Formula, Space group, Theory, Computed band gap [eV]
barium aluminum hydride (BaAlH5), "Pmn21, No. 31", HSE06, 4.11
cubic rubidium hexabromostannate(IV), -, HSE06, 2.24
magnesium mercury cadmium selenide (Mg2HgCdSe4), "P-4m2, No. 115", HSE06, 1.23
ReSbO6, "P21/m, No. 11", r2SCAN, 2.08
copper rhodium tin sulfide (CuRhSnS4), "Imma, No. 74", HSE06, 1.69
Mg-Cu-Al compound MgCuAl3, "Pmma, No. 51", r²SCAN+rVV10, 0.00
Mg7Mn(O2)8, "R-3, No. 148", HSE06, 4.34
Pb15CdO16, Cm, HSE06+D3, 2.83